First-principles data

We ran HSE06 on r2SCAN geometries on an O atom (bonded to 1 In and 3 Zn; to 4 Zn without the defect; 2.71 Å from the defect) at an O vacancy holding one H (charge +1; as H on metal; the missing O was bonded to 1 Ga and 2 Zn; nearest metals Ga at 1.8 Å, Zn at 1.9 Å, Zn at 2.1 Å, Zn at 2.9 Å and Ga at 3.3 Å) in amorphous InGaZnO_x (In/Ga/Zn molar ratio 2/1/3) (remark: such values missed their lab check; a learned potential made the glass) and found that its quadrupole coupling C_Q of ¹⁷O is 1.32 MHz.
When an O atom (bonded to 2 In and 1 Ga at 1.86 to 2.31 Å) in a-InGaZnO4 (cooling rate 3 K/ps) (defect-free, quenched sample 6) is calculated with r2SCAN with semicore states (remark: such values missed their lab check; a learned potential made the glass), the quadrupole coupling C_Q of ¹⁷O is -2.92 MHz.
We ran HSE06 on r2SCAN geometries on an O atom (bonded to 1 In and 2 Ga; 3.61 Å from the defect) at interstitial H (charge -1; as a hydroxyl; nearest metals Ga at 2.3 Å, Ga at 2.6 Å, In at 2.6 Å, Ga at 2.6 Å and In at 2.7 Å) in In-Ga-O in the amorphous phase (In:Ga at. ratio 1:1) (remark: such values missed their lab check; a learned potential made the glass; metals trap two of the electrons, and in HSE06 such forms are almost never as stable as charge +1; includes a lasting rearrangement of the glass) and found that its quadrupole coupling C_Q of ¹⁷O is 4.44 MHz.
When an O atom (bonded to 3 Ga; 3.40 Å from the defect) at interstitial H (charge -1; as a hydroxyl; nearest metals Ga at 2.4 Å, Ga at 2.5 Å, Ga at 2.7 Å, Ga at 3.3 Å and Ga at 3.3 Å) in glassy Ga2O3 is calculated with LAK on r2SCAN geometries (remark: such values missed their lab check; a learned potential made the glass; metals trap two of the electrons; includes a lasting rearrangement of the glass), the quadrupole coupling C_Q of ¹⁷O is 5.77 MHz.
We ran LAK on r2SCAN geometries on an O atom (bonded to 2 Ga and 1 Zn at 1.82 to 2.05 Å) (the lower in coupling of 2 such) in amorphous Ga-Zn oxide (Ga:Zn = 2:1) (defect-free, quenched sample 4) (remark: such values missed their lab check; a learned potential made the glass) and found that its quadrupole coupling C_Q of ¹⁷O is 4.59 MHz.
When an O atom (bonded to 3 Ga; to 2 Ga and 1 Zn without the defect; 2.82 Å from the defect) at an O vacancy holding one H (charge +1; as H on metal; the missing O was bonded to 3 Ga and 1 Zn; nearest metals Ga at 1.7 Å, Ga at 2.1 Å, Ga at 2.3 Å, Zn at 2.8 Å and Ga at 3.5 Å) in amorphous Ga-Zn oxide (Ga:Zn = 5:1) is calculated with HSE06 on r2SCAN geometries (remark: such values missed their lab check; a learned potential made the glass), the quadrupole coupling C_Q of ¹⁷O is 5.14 MHz.
We ran r2SCAN with semicore states on an O atom (bonded to 3 In at 2.05 to 2.14 Å) in In-Zn-O in the amorphous phase (In:Zn at. ratio 2:1) (defect-free, quenched sample 5) (remark: such values missed their lab check; a learned potential made the glass) and found that its quadrupole coupling C_Q of ¹⁷O is 5.98 MHz.
When an O atom (bonded to 3 In; 3.36 Å from the defect) at an O vacancy with one H 3.6 Å away (charge -1; as H on metal; the missing O was bonded to 3 In and 1 Zn; the metals nearest to the vacant site are In at 1.7 Å, In at 2.0 Å, In at 2.3 Å, In at 3.5 Å and In at 3.9 Å) in amorphous InGaZnO_x (In/Ga/Zn molar ratio 10/1/1) is calculated with DFT (r2SCAN) (remark: such values missed their lab check; a learned potential made the glass; it may ionize in a larger cell; metals trap two of the electrons, and in HSE06 such forms are almost never as stable as charge +1), the quadrupole coupling C_Q of ¹⁷O is 5.87 MHz and the field-gradient asymmetry η is 0.39.
We ran HSE06 on r2SCAN geometries on an O atom (bonded to 1 Ga and 2 Zn; to 1 Ga and 3 Zn without the defect; 2.87 Å from the defect) at an O vacancy holding two H (charge 0; as two H on metals; the missing O was bonded to 1 Ga and 3 Zn; nearest metals Zn at 2.0 Å, Ga at 2.2 Å, Zn at 2.3 Å, Zn at 2.3 Å and Ga at 3.3 Å) in Ga-Zn-O in the amorphous phase (Ga:Zn at. ratio 1:2) (remark: such values missed their lab check; a learned potential made the glass) and found that its quadrupole coupling C_Q of ¹⁷O is 4.89 MHz.
We ran HSE06 on r2SCAN geometries on an O atom (bonded to 3 In and 1 Ga; 2.83 Å from the defect) at an O vacancy holding one H (charge +1; as H on metal; the missing O was bonded to 2 In and 1 Ga; nearest metals Ga at 1.9 Å, In at 2.1 Å, In at 2.4 Å, Ga at 3.0 Å and In at 3.1 Å) in amorphous In-Ga oxide (In:Ga = 2:1) (remark: such values missed their lab check; a learned potential made the glass) and found that its quadrupole coupling C_Q of ¹⁷O is 3.78 MHz.
We ran LAK on r2SCAN geometries on an O atom (bonded to 1 In and 2 Ga; 2.74 Å from the defect) at interstitial H (charge -1; as H on metal; nearest metals Ga at 1.7 Å, Ga at 1.8 Å, Ga at 2.7 Å, Ga at 2.9 Å and Zn at 3.2 Å) in amorphous InGaZnO_x (In/Ga/Zn molar ratio 1/4/1) (remark: such values missed their lab check; a learned potential made the glass; usually not the lowest form at this charge) and found that its quadrupole coupling C_Q of ¹⁷O is 5.21 MHz.
When an O atom (bonded to 3 In at 2.05 to 2.10 Å) in amorphous InGaZnO_x (In/Ga/Zn molar ratio 2/3/1) (defect-free, quenched sample 3) is calculated with LAK on r2SCAN geometries (remark: such values missed their lab check; a learned potential made the glass), the quadrupole coupling C_Q of ¹⁷O is 5.31 MHz.
When an O atom (bonded to 1 In and 2 Ga; 3.61 Å from the defect) at interstitial H (charge -1; as H on metal; nearest metals In at 1.9 Å, In at 2.0 Å, Ga at 3.2 Å, Ga at 3.2 Å and In at 3.5 Å) in amorphous In-Ga oxide (In:Ga = 1:2) is calculated with DFT (r2SCAN) (remark: such values missed their lab check; a learned potential made the glass; usually not the lowest form at this charge; includes a lasting rearrangement of the glass), the quadrupole coupling C_Q of ¹⁷O is 5.37 MHz and the field-gradient asymmetry η is 0.35.
When an O atom (bonded to 4 Zn; 2.64 Å from the defect) at an O vacancy holding one H (charge -1; as H on metal; the missing O was bonded to 2 Ga and 1 Zn; nearest metals Ga at 1.4 Å, Ga at 1.6 Å, Zn at 1.7 Å, Zn at 3.2 Å and Zn at 3.3 Å) in Ga-Zn-O in the amorphous phase (Ga:Zn at. ratio 1:5) is calculated with HSE06 on r2SCAN geometries (remark: such values missed their lab check; a learned potential made the glass; it may ionize in a larger cell; metals trap two of the electrons, and in HSE06 such forms are almost never as stable as charge +1), the quadrupole coupling C_Q of ¹⁷O is 2.02 MHz.
When an O atom (bonded to 2 Ga and 1 Zn; 3.82 Å from the defect) at an O vacancy (charge 0; the missing O was bonded to 1 In, 2 Ga and 1 Zn; nearest metals In at 1.6 Å, Ga at 2.0 Å, Zn at 2.1 Å, Ga at 2.2 Å and Zn at 3.6 Å) in amorphous In-Ga-Zn oxide (In:Ga:Zn = 1:3:2) is calculated with DFT (r2SCAN) (remark: such values missed their lab check; a learned potential made the glass), the quadrupole coupling C_Q of ¹⁷O is 6.07 MHz and the field-gradient asymmetry η is 0.52.
When an O atom (bonded to 3 In and 1 Ga at 1.85 to 2.36 Å) in In-Ga-O in the amorphous phase (In:Ga at. ratio 3:1) (defect-free, quenched sample 8) is calculated with r2SCAN with semicore states (remark: such values missed their lab check; a learned potential made the glass), the quadrupole coupling C_Q of ¹⁷O is -2.63 MHz.
When an O atom (bonded to 2 In and 2 Zn; 3.07 Å from the defect) at an O vacancy holding one H (charge -1; as H on metal; the missing O was bonded to 1 Ga and 3 Zn; nearest metals Zn at 1.7 Å, Ga at 2.1 Å, Zn at 2.5 Å, Zn at 2.8 Å and In at 2.8 Å) in amorphous InGaZnO_x (In/Ga/Zn molar ratio 2/1/2) is calculated with DFT (r2SCAN) (remark: such values missed their lab check; a learned potential made the glass; it may ionize in a larger cell; metals trap two of the electrons, and in HSE06 such forms are almost never as stable as charge +1), the quadrupole coupling C_Q of ¹⁷O is 3.69 MHz and the field-gradient asymmetry η is 0.57.
We ran DFT (r2SCAN) on an O atom (bonded to 4 Zn; 3.40 Å from the defect) at interstitial H (charge -1; as a hydroxyl; nearest metals In at 2.5 Å, Zn at 2.5 Å, Zn at 2.6 Å, Zn at 2.6 Å and Zn at 2.7 Å) in amorphous In-Zn oxide (In:Zn = 1:3) (remark: such values missed their lab check; a learned potential made the glass; it may ionize in a larger cell; metals trap two of the electrons, and in HSE06 such forms are almost never as stable as charge +1; includes a lasting rearrangement of the glass) and found that its quadrupole coupling C_Q of ¹⁷O is 1.56 MHz and its field-gradient asymmetry η is 0.11.
When an O atom (bonded to 1 In and 2 Ga; 3.06 Å from the defect) at interstitial H (charge +1; as a hydroxyl; nearest metals Ga at 2.3 Å, Ga at 2.5 Å, Ga at 2.6 Å, Ga at 2.7 Å and Ga at 2.9 Å) in In-Ga-O in the amorphous phase (In:Ga at. ratio 1:5) is calculated with HSE06 on r2SCAN geometries (remark: such values missed their lab check; a learned potential made the glass), the quadrupole coupling C_Q of ¹⁷O is 6.07 MHz.
When an O atom (bonded to 3 In; 2.44 Å from the defect) at an O vacancy holding one H (charge -1; as H on metal; the missing O was bonded to 4 In; nearest metals In at 1.8 Å, In at 1.9 Å, In at 2.1 Å, In at 2.8 Å and Ga at 3.7 Å) in amorphous InGaZnO_x (In/Ga/Zn molar ratio 5/1/3) is calculated with HSE06 on r2SCAN geometries (remark: such values missed their lab check; a learned potential made the glass; it may ionize in a larger cell; metals trap two of the electrons, and in HSE06 such forms are almost never as stable as charge +1), the quadrupole coupling C_Q of ¹⁷O is 5.40 MHz.
When an O atom (bonded to 2 In, 1 Ga and 1 Zn at 1.95 to 2.30 Å) (the higher in coupling of 2 such) in amorphous InGaZnO_x (In/Ga/Zn molar ratio 2/1/1) (defect-free, quenched sample 8) is calculated with LAK on r2SCAN geometries (remark: such values missed their lab check; a learned potential made the glass), the quadrupole coupling C_Q of ¹⁷O is -1.56 MHz.
We ran HSE06 on r2SCAN geometries on an O atom (bonded to 3 In and 1 Ga; 2.87 Å from the defect) at an O vacancy (charge +2; the missing O was bonded to 3 In; nearest metals In at 2.2 Å, In at 2.5 Å, In at 3.1 Å, Ga at 3.5 Å and In at 3.5 Å) in amorphous InGaZnO_x (In/Ga/Zn molar ratio 3/1/1) (remark: such values missed their lab check; a learned potential made the glass) and found that its quadrupole coupling C_Q of ¹⁷O is -3.29 MHz.
When an O atom (bonded to 3 In; 2.79 Å from the defect) at an O vacancy holding two H (charge +2; as one H on metal and a hydroxyl; the missing O was bonded to 4 In; nearest metals In at 2.1 Å, In at 2.3 Å, In at 2.5 Å, In at 2.6 Å and Ga at 3.3 Å) in amorphous InGaZnO_x (In/Ga/Zn molar ratio 4/1/1) is calculated with HSE06 on r2SCAN geometries (remark: such values missed their lab check; a learned potential made the glass), the quadrupole coupling C_Q of ¹⁷O is 6.32 MHz.
When an O atom (neighbours Zn at 1.90 Å (which has 4 O), Zn at 2.02 Å (3 O), In at 2.10 Å (6 O), In at 2.37 Å (4 O); 3.08 Å from the defect) at an O vacancy holding one H (charge -1; as H on metal; the missing O was bonded to 4 Zn; nearest metals Zn at 1.9 Å, Zn at 1.9 Å, Zn at 2.0 Å, Zn at 2.5 Å and In at 3.0 Å) in In-Zn-O in the amorphous phase (In:Zn at. ratio 1:5) is calculated with LAK on r2SCAN geometries (remark: such values missed their lab check; a learned potential made the glass; it may ionize in a larger cell; metals trap two of the electrons, and in HSE06 such forms are almost never as stable as charge +1), the quadrupole coupling C_Q of ¹⁷O is 2.67 MHz and the field-gradient asymmetry η is 0.66.